Computed values

formula  symmetry  theory  magnetic moment [μ_B/atom]
CoMn₂Fe₃P₆O₂₄  P1  r2SCAN+U  0.0
BaHgPaCl6  P-31c  r2SCAN+rVV10  0.1
Cu₃Pd₂Mn  Fddd  r2SCAN  0.0
NiCoGeO4  Imma  r2SCAN+U  0.0
AgLa₂  I4/mmm  r2SCAN  0.4
AlCoFeB₂  Amm2  r2SCAN  0.4
Cu₃Pd₆Fe  P2₁/m  r2SCAN  0.0
Al₃Mn₈Hf  P3m1  r2SCAN  0.0
V2CTe2  R-3m  r2SCAN+rVV10  0.0
GaCuV  I4mm  r2SCAN  0.0
Pt₁₅CoMn₄  P4/mmm  r2SCAN  1.1
RhPd14Ag  Amm2  r2SCAN  0.4
VMgKCl₆  C2/c  r2SCAN+U+rVV10  0.2
Pd₄NiSr₂As₃  P-4m2  r2SCAN  0.0
Ba3F8  Cm  r2SCAN  0.2
Ba₄Al₃TiO₂₀P₄F₄  P-1  r2SCAN  0.0